Simulation summary

We ran r2SCAN+rVV10 on Mo:ZrO₂, monoclinic P21/c, with Mo on 6.25% and compensating vacancies on 3.12% of the cation sites (no applied stress, one SQS realization with cell contents Zr₂₉Mo₂O₆₄) (remark: not checked against measurements) and found that its mean optical permittivity is 5.06.

We ran r2SCAN+rVV10//rev-vdW-DF2 on the reaction MoO2Cl2* + SiH3* → MoO2Cl* + SiH3Cl* on Mo(110) (remark: this method puts whole depositions too far uphill) and found that its reaction energy (each species adsorbed separately) is 0.61 eV.

We ran HSE06 on K replacing W (K_{W}) in 2H-WSe₂ (chemical potentials referenced to the elemental phases) (remark: a hybrid suits this metal reservoir poorly; not checked against measurements) and found that its formation energy with Fermi level in mid gap is 5.92 eV, its most stable charge with Fermi level in mid gap is -1 e, its formation energy with Fermi level at valence band top (charge -1) is 6.68 eV and its formation energy with Fermi level at valence band top (charge -2) is 7.55 eV.

When the reaction MoCl5 → MoCl4* + Cl* at a full inhibitor layer of 1,3-dimethylimidazol-2-ylidene (bound by IMe → C5H7N2* + ½ H2; 3.4 per nm²), less one molecule per cell, on bare W(110) (1.48 nm² cell, gas at 10 Pa) is calculated with transition-state theory on optB88-vdW//r2SCAN+rVV10 (remark: not checked against measurements; an unconfirmed saddle; with estimated vibrations), the log10 of the reverse rate constant in s⁻¹ (400 °C) is 11.4 and the log10 of the reaction probability per collision (400 °C) is 0.0.

When diffusion of interstitial H in rhombohedral perovskite LaAlO₃ (path: the lowest for long-range travel, charge +1) is calculated with HSE06 (remark: rough, as the host's stress is far from linear; a rival form or path lies close; an unconfirmed saddle; not checked against measurements), the lowest principal value of the saddle's elastic dipole less the ground state's orientation average (positive if it expands the crystal) is -4.7 eV, the middle principal value of the saddle's elastic dipole less the ground state's orientation average (positive if it expands the crystal) is 1.1 eV and the highest principal value of the saddle's elastic dipole less the ground state's orientation average (positive if it expands the crystal) is 6.0 eV.

We ran HSE06 on W replacing Ga (W_{Ga}) in β-Ga₂O₃ (Wyckoff letter i, multiplicity 4, bonded to 6 O, mean bond length 2.00 Å) and found that its distance from the W atom to its nearest neighbour, O (charge +3) is 1.84 Å, its displacement of the W atom from the lattice site (charge +3) is 0.04 Å, its distance from the W atom to its nearest neighbour, O (charge +2) is 1.90 Å, its displacement of the W atom from the lattice site (charge +2) is 0.02 Å, its distance from the W atom to its nearest neighbour, O (charge +1) is 1.96 Å and its displacement of the W atom from the lattice site (charge +1) is 0.04 Å.

When the gas-phase reaction AlH(CH3)F → Al(CH3) + HF is calculated with optB88-vdW//PBE0-D3(BJ) (remark: the same calculation in ωB97M-V missed its lab check on main-group barriers), the activation enthalpy at 298 K (one step) is 300.3 kJ/mol.

We ran r2SCAN on an In atom (bonded to 5 O; 3.76 Å from the defect) at an O vacancy holding one H (charge -1; as H on metal; the missing O was bonded to 3 In and 1 Ga; nearest metals In at 2.0 Å, Ga at 2.1 Å, In at 2.5 Å, In at 3.3 Å and In at 3.6 Å) in non-crystalline In-Ga oxide of metal composition In:Ga = 3:1 (remark: not checked against measurements; a learned potential made the glass; it may ionize in a larger cell; metals trap two of the electrons, and in HSE06 such forms are almost never as stable as charge +1; includes a lasting rearrangement of the glass; without the cell's charged background, about 0.2 eV higher per unit of positive charge; with the core hole its sign may differ) and found that its initial-state In 1s binding-energy shift (relative to its element's mean in the defect-free film) is -0.15 eV and its initial-state In 1s binding-energy shift (relative to the same atom without the defect) is 0.07 eV.

When the reaction O-H* + WF6 → O-WF5* + HF at a full inhibitor layer of aniline (bound by aniline + OH* → C6H6N* + H2O; 4.5 per nm²) on OH-terminated amorphous Al₂O₃ (7.2 OH nm⁻²) (1.11 nm² supercell) is calculated with r2SCAN+rVV10 (remark: not checked against measurements; one patch of a glass that a learned potential made; the slab has a lower form), the reaction energy (from the separated reactants to the separated products) is 0.71 eV.

We ran HSE06 on r2SCAN geometries on a Zn atom (bonded to 5 O; to 4 O without the defect; 3.76 Å from the defect) at interstitial H (charge +1; as a hydroxyl; nearest metals Zn at 2.3 Å, In at 2.5 Å, In at 2.6 Å, Ga at 2.8 Å and Zn at 3.0 Å) in InGaZnO₄ with an amorphous structure (remark: such values missed their lab check; a learned potential made the glass) and found that its quadrupole coupling C_Q of ⁶⁷Zn is 19.2 MHz.

We ran r2SCAN ΔSCF on r2SCAN+rVV10 geometries on a B atom (bonded to 3 Br) of gaseous boron tribromide (BBr3) (isolated-molecule calculation) and found that its core-level B 1s binding energy (from the vacuum level, calibrated to one measured line) is 199.28 eV, its core-level B 1s binding-energy shift (relative to B bonded to 3 Cl in gaseous BCl3) is -0.70 eV, its initial-state part of the B 1s shift (relative to B bonded to 3 Cl in gaseous BCl3) is -0.08 eV and its final-state (screening) part of the B 1s shift (relative to B bonded to 3 Cl in gaseous BCl3) is -0.62 eV.

When the aqueous oxidation of the Si-H bond of SiH(SiH3)2-H (a cluster model of silicon) by H2O2 with F⁻ (3 further explicit waters, etchant at 1 mol/L, its parts already together, multistep oxidation) is calculated with ωB97M-V/SMD//B3LYP-D4 (remark: this method missed its lab check), the Gibbs energy of the reactant complex relative to the separated reactants (25 °C) is 22.9 kJ/mol, the Gibbs energy of the first transition state relative to the separated reactants (Si-F forms, 25 °C) is 61.2 kJ/mol, the Gibbs energy of the intermediate relative to the separated reactants (adduct, 25 °C) is 52.3 kJ/mol, the Gibbs energy of the second transition state relative to the separated reactants (H-O forms, Si-H breaks, O-O breaks and H transfer, 25 °C) is 125.5 kJ/mol and the Gibbs energy of the product complex relative to the separated reactants (25 °C) is -387.0 kJ/mol.

When H2S adsorbed on amorphous SiO2 with 4.1 F per nm² (coverage 0.69 per nm², intact) is calculated with r2SCAN+rVV10 (remark: one small patch, and a learned potential made the glass; the surface is metastable, as it has a lower form), the net Bader charge on the adsorbate is 0.02 e and the vacuum level shift on adsorption is -0.12 eV.

We ran rev-vdW-DF2 on the reaction Mo((CH3)3CNH)((CH3)3CN)(NH)* → Mo((CH3)3CNH2)((CH3)3CN)N* on Mo/N-terminated β-Mo2N(001) (remark: this method puts whole depositions too far uphill) and found that its reaction energy (each species adsorbed separately) is 0.68 eV.

We ran optB88-vdW//rev-vdW-DF2 on N(CH3)2 adsorbed on Si-terminated NbSi2(10-12) (remark: the same calculation in rev-vdW-DF2 missed its lab check) and found that its formation energy (against CH4(g), NH3(g) and H2(g)) is 0.50 eV.

When an In atom (with a share of the trapped electrons; neighbours O at 2.20, 2.21, 2.22, 2.30 and 2.45 Å; nearest metal Ga at 2.71 Å; 1.98 Å from the defect) at an O vacancy (charge 0; the missing O was bonded to 1 In, 1 Ga and 2 Zn; nearest metals Ga at 1.5 Å, In at 2.0 Å, Zn at 2.1 Å, Zn at 2.8 Å and Zn at 2.9 Å) in amorphous 5:1:6 indium-gallium-zinc oxide is calculated with r2SCAN (remark: such values missed their lab check, which had only other elements; a learned potential made the glass), the quadrupole coupling C_Q of ¹¹⁵In is -254 MHz and the field-gradient asymmetry η is 0.44.